1. (011̄2) corundum-type indium oxide surface (space group R3̄c, rhombohedral): r²SCAN E_ads(NH₃) on a metal or metalloid ion -1.26 eV
2. (211) brownmillerite-type dicalcium aluminate surface, on: cation: r²SCAN (remark: with the NH3 split) E_ads(NH₃) on a metal or metalloid ion -2.77 eV
3. mercury(II) tellurite (HgTeO₃) (space group P1̄, triclinic), (1̄11) facet, on: cation: r²SCAN E_ads(NH₃) on a metal or metalloid ion -0.46 eV
4. (121) perovskite CrInO₃ surface: r²SCAN E_ads(NH₃) on a metal or metalloid ion -1.65 eV
5. manganese gallium oxide (Mn₃Ga₂O₈) (space group C2/m, monoclinic), (001) facet, on: cation: r2SCAN+U E_ads(NH₃) on a metal or metalloid ion -1.29 eV
6. Ba2NiWO6 (space group Fm-3m), (100) surface, on: cation: r2SCAN+U E_ads(NH₃) on a metal or metalloid ion -0.86 eV
7. scandium oxide (Sc₂O₃) (space group R3̄c, rhombohedral), (011̄2) facet: r²SCAN E_ads(NH₃) on a metal or metalloid ion -1.08 eV
8. zirconia (ZrO₂) (space group Pbcn, orthorhombic), (111) facet, on: cation: r²SCAN E_ads(NH₃) on a metal or metalloid ion -1.59 eV
9. (130) orthorhombic nickel arsenate surface, on: cation: r²SCAN (remark: with the NH3 split) E_ads(NH₃) on a metal or metalloid ion -2.29 eV
10. vanadium monoxide (VO) (space group Pmmn, orthorhombic), (100) facet, on: cation: r2SCAN+U (remark: with the NH3 split) E_ads(NH₃) on a metal or metalloid ion -1.97 eV
11. tantalum vanadium oxide (Ta₂VO₆) (space group P4₂/mnm, tetragonal), (110) facet: r2SCAN+U E_ads(NH₃) on a metal or metalloid ion -1.32 eV
12. magnesium chromate (MgCrO₄) (space group Cmcm, orthorhombic), (011) facet, on: cation, u: Cr 0: r2SCAN+U with 0 eV on Cr E_ads(NH₃) on a metal or metalloid ion -1.15 eV
13. lutetium tungsten oxide (LuWO₄) (space group P2/c, monoclinic), (010) facet, on: cation: r2SCAN+U E_ads(NH₃) on a metal or metalloid ion -1.12 eV
14. lithium nickel oxide (LiNi₃O₄) (space group C2/m, monoclinic), (100) facet: r2SCAN+U E_ads(NH₃) on a metal or metalloid ion -1.35 eV
15. (100) Co₃Cu₃Te₂O₁₂ surface (space group I2₁3, cubic): r2SCAN+U E_ads(NH₃) on a metal or metalloid ion -1.75 eV
16. (010) monoclinic MoMnSr₂O₆ surface: r²SCAN E_ads(NH₃) on a metal or metalloid ion -0.82 eV
17. NbMo2O6 (space group P42nm), (110) surface: r2SCAN+U E_ads(NH₃) on a metal or metalloid ion -1.60 eV
18. strontium erbium bismuth oxide (Sr₂ErBiO₆) (space group P2₁/c, monoclinic), (001) facet: r²SCAN (remark: with the NH3 split) E_ads(NH₃) on a metal or metalloid ion -1.05 eV
19. manganese indium oxide (Mn₂In₂O₇) (space group Fd3̄m, cubic), (211) facet: r²SCAN E_ads(NH₃) on a metal or metalloid ion -1.56 eV
20. ScAlO3 perovskite (space group Pnma), (121) surface: r²SCAN E_ads(NH₃) on a metal or metalloid ion -1.36 eV
21. barium vanadium oxide (BaV₆O₁₁) (space group Cmcm, orthorhombic), (110) facet: r2SCAN+U E_ads(NH₃) on a metal or metalloid ion -1.37 eV
22. Ca6GeO8 (space group Fm-3m), (100) surface: r²SCAN E_ads(NH₃) on a metal or metalloid ion -0.61 eV
23. fayalite (iron orthosilicate), (010) facet, on: cation: r2SCAN+U (remark: with the NH3 split) E_ads(NH₃) on a metal or metalloid ion -1.54 eV
24. (101) distorted infinite-layer FeCaO₂ surface: r2SCAN+U E_ads(NH₃) on a metal or metalloid ion -0.91 eV
25. aluminum vanadium oxide (AlV₃O₉) (space group C2/c, monoclinic), (100) facet, on: cation, u: V 0: r2SCAN+U with 0 eV on V E_ads(NH₃) on a metal or metalloid ion -1.73 eV
26. Ti15VO24 (space group P1), (011) surface: r2SCAN+U E_ads(NH₃) on a metal or metalloid ion -1.19 eV
27. barium titanium oxide (Ba₂Ti₁₃O₂₂) (space group Cc, monoclinic), (010) facet: r2SCAN+U E_ads(NH₃) on a metal or metalloid ion -1.35 eV
28. brownmillerite Sr2In2O5 (space group Ima2), (010) surface: r²SCAN (remark: with the NH3 split) E_ads(NH₃) on a metal or metalloid ion -1.69 eV
29. barium gallium oxide (Ba₃Ga₄O₉) (space group P1̄, triclinic), (100) facet: r²SCAN E_ads(NH₃) on a metal or metalloid ion -0.92 eV
30. lithium zirconium tungsten oxide (Li₂ZrWO₆) (space group R3, rhombohedral), (101̄4) facet: r²SCAN E_ads(NH₃) on a metal or metalloid ion -1.74 eV
31. (100) Aurivillius-phase strontium bismuth tantalate surface (space group Cmc2₁, orthorhombic): r²SCAN E_ads(NH₃) on a metal or metalloid ion -1.26 eV
32. Zr3SnO8 (space group P2), (001) surface, on: cation: r²SCAN E_ads(NH₃) on a metal or metalloid ion -1.57 eV